DFT results

Task: estimate the TASK result for the CuMgP (110) surface (No. 216) (6.1 Å slab).
Answer: theoretical E_g 0.86 eV